First-principles data

Task: estimate the DFT (r2SCAN) result for MgNi6Al8 (space group R-3).
Answer: field gradient Vzz (Mg) 3.04 ×10²¹ V/m², field gradient's asymmetry (Mg) 0.00, quadrupole coupling size (Mg) 14.6 MHz, highest NQR line (Mg) 4.38 MHz, field gradient Vzz (Ni) 1.21 ×10²¹ V/m² and field gradient's asymmetry (Ni) 0.94

Q: What does r2SCAN+rVV10 give for Rb2GeOSe2 (space group C2/m)?
A: The field gradient Vzz (Ge) is 8.72 ×10²¹ V/m², the field gradient's asymmetry (Ge) is 0.24, the quadrupole coupling size (Ge) is 41.3 MHz, the highest NQR line (Ge) is 6.86 MHz, the field gradient Vzz (O) is -9.49 ×10²¹ V/m² and the field gradient's asymmetry (O) is 0.86.

Q: What does r2SCAN+U give for monoclinic Rb2ZnNp3O12 (space group C2/m)?
A: The field gradient Vzz (Rb) is 0.55 ×10²¹ V/m², the field gradient's asymmetry (Rb) is 0.21, the quadrupole coupling size (Rb) is 1.78 MHz, the highest NQR line (Rb) is 0.897 MHz, the field gradient Vzz (Zn) is -1.87 ×10²¹ V/m² and the field gradient's asymmetry (Zn) is 0.50.

Task: estimate the DFT (r2SCAN) result for SrPt2Ga2 (space group I4/mmm).
Answer: field gradient Vzz (Sr) -4.56 ×10²¹ V/m², field gradient's asymmetry (Sr) 0.00, quadrupole coupling size (Sr) 33.6 MHz, highest NQR line (Sr) 5.61 MHz and field gradient Vzz (Ga) -0.04 ×10²¹ V/m²

Task: estimate the DFT (r2SCAN) result for orthorhombic Y5Sn2Si2 (space group Cmce).
Answer: field gradient Vzz (Sn) 13.4 ×10²¹ V/m², field gradient's asymmetry (Sn) 0.30, field gradient Vzz (Si) 3.37 ×10²¹ V/m² and field gradient's asymmetry (Si) 0.21

Q: What does r2SCAN+rVV10 give for monoclinic KAgZn2Cl6 (space group C2/c)?
A: The field gradient Vzz (K) is 1.30 ×10²¹ V/m², the field gradient's asymmetry (K) is 0.39, the quadrupole coupling size (K) is 1.89 MHz, the highest NQR line (K) is 0.969 MHz, the field gradient Vzz (Ag) is -10.8 ×10²¹ V/m² and the field gradient's asymmetry (Ag) is 0.03.

Task: estimate the r2SCAN+rVV10 result for tetragonal EuZnCl4 (space group I41/a).
Answer: field gradient Vzz (Eu) -0.83 ×10²¹ V/m², field gradient's asymmetry (Eu) 0.00, quadrupole coupling size (Eu) 18.1 MHz, highest NQR line (Eu) 5.42 MHz, field gradient Vzz (Zn) 2.49 ×10²¹ V/m² and field gradient's asymmetry (Zn) 0.00

Q: What does r2SCAN+rVV10 give for orthorhombic NH4CdPO4·H2O (space group Pnma)?
A: The field gradient Vzz (P) is -1.85 ×10²¹ V/m² and the field gradient's asymmetry (P) is 0.88.

Task: estimate the r2SCAN+rVV10 result for Ag2HgBr3Cl (space group Cm).
Answer: field gradient Vzz (Cl) -5.16 ×10²¹ V/m², field gradient's asymmetry (Cl) 0.69, quadrupole coupling size (Cl) 10.2 MHz and highest NQR line (Cl) 5.48 MHz

Task: estimate the DFT (r2SCAN) result for monoclinic ScZrC (space group C2/m).
Answer: field gradient Vzz (Sc) -0.61 ×10²¹ V/m², field gradient's asymmetry (Sc) 0.46, quadrupole coupling size (Sc) 3.23 MHz, highest NQR line (Sc) 0.677 MHz, field gradient Vzz (Zr) -1.54 ×10²¹ V/m² and field gradient's asymmetry (Zr) 0.88

Task: estimate the DFT (r2SCAN) result for rhombohedral CaGa2O(BO3)2 (space group R32).
Answer: field gradient Vzz (Ca) -3.69 ×10²¹ V/m², field gradient's asymmetry (Ca) 0.00, quadrupole coupling size (Ca) 3.64 MHz, highest NQR line (Ca) 0.780 MHz, field gradient Vzz (Ga) -7.95 ×10²¹ V/m² and field gradient's asymmetry (Ga) 0.00

Q: What does r2SCAN+rVV10 give for triclinic C16H15FN4O (space group P-1)?
A: The field gradient Vzz (O) is -14.6 ×10²¹ V/m², the field gradient's asymmetry (O) is 0.25, the quadrupole coupling size (O) is 9.03 MHz, the highest NQR line (O) is 2.68 MHz, the field gradient Vzz (F) is 27.4 ×10²¹ V/m² and the field gradient's asymmetry (F) is 0.14.